r2SCAN+rVV10 predicts that orthorhombic RbTlCu2Cl4 [I222] has an average Bader volume of Rb of 25.4 Å^3, an average Bader volume of Tl of 29.5 Å^3, an average Bader volume of Cu of 18.6 Å^3 and an average Bader volume of Cl of 29.9 Å^3.

r2SCAN predicts that Y2MgRu2 [Immm] has an elastic stiffness constant C44 of 28.2 GPa, an elastic stiffness constant C55 of 49.4 GPa and an elastic stiffness constant C66 of 29.0 GPa.

r2SCAN+rVV10 gives monoclinic K3LaNp2Te6 [C2/m] a nearest-neighbour Np–Te distance of 3.18 Å, a nearest-neighbour La–Te distance of 3.23 Å and a nearest-neighbour K–Te distance of 3.48 Å.

r2SCAN+rVV10 gives monoclinic Cs4ThO4 [C2/m] an effective mass of electrons along the crystallographic b axis of 0.63 m₀, a conduction-band effective mass at 5° from the normal to the (001) plane of 0.65 m₀ and an electron mass 5° off the a-axis of 0.82 m₀.

r2SCAN gives tetragonal ScPd4In3 [I4/mmm] a volume-normalised absorption cross-section of a small spherical particle in water over 400–700 nm of 19 μm²/μm³ and a volume-normalised absorption cross-section of a small spherical particle in water over 700–1350 nm of 6.6 μm²/μm³.

r2SCAN+rVV10 predicts that C18H14N4OS [P21] has a S quadrupolar coupling magnitude of 27.8 MHz and a highest ν_NQR(S) of 15.9 MHz.

r2SCAN+rVV10 gives cubic Rb3Tm2Cu4Br13 [Pn-3] an elastic stiffness constant C11 of 33.5 GPa, an elastic stiffness constant C12 of 22.9 GPa and an elastic stiffness constant C44 of 12.0 GPa.

r2SCAN predicts that cubic Cs2RbGdF6 [Fm-3m] has a V/N of 23 Å³/atom.

r2SCAN gives tetragonal LaMnFeSi2 [I-4m2] a Fe 3d electron count per atom (filled states) of 6.7, a mean energy of the filled iron 3d states measured from the Fermi level of -2.59 eV, a Si 3p electron count per atom (filled states) of 3.2 and a mean energy of the filled silicon 3p states measured from the Fermi level of -3.01 eV.

r2SCAN predicts that tetragonal Ca5PdZn4 [P4/mmm] has a free-carrier plasma energy without interband screening of 5.36 eV, a minimum principal-axis bare plasma energy ħω_p,min of 4.79 eV, a position of the lowest plasmon resonance of 9.80 eV, a localized surface plasmon resonance quality factor −ε1/ε2 at 633 nm of 1.5, a fraction of incident sunlight absorbed by an opaque specimen of 29 % and a fraction of daylight transmitted by a 10-nm-thick film of 50 %.

r2SCAN + SOC gives monoclinic C12H20N2O [P2_1] a spin-orbit-induced spin splitting in the valence band of 0.00 meV and a conduction band spin-splitting energy of 0.00 meV.

r2SCAN+rVV10 predicts that rhombohedral TlSrTeI [R3m] has a nearest-neighbour Sr–Te distance of 3.26 Å, a nearest-neighbour Tl–Te distance of 3.30 Å and a nearest-neighbour Sr–I distance of 3.35 Å.

r2SCAN predicts that GdBi2O4Cl [P4/mmm] has an energy separation to the next valence band of the same spin of 0.05 eV.

r2SCAN gives Pd5Cu [Cmmm] a formation energy per atom of 0.0 eV atom⁻¹.

r2SCAN+U gives double perovskite Sr2FeIrO6 [C2/m] a saturation magnetic polarisation Js of 0.67 T and an electron spin polarisation at εF of -100 %.

r2SCAN + SOC predicts that HgF [I4/mmm] has a spin-orbit-induced spin splitting in the valence band of 0.00 meV, a valence-band spin-splitting coefficient α of 0.00 eV Å, a conduction band spin-splitting energy of 0.00 meV and a conduction band spin splitting parameter αc of 0.00 eV Å.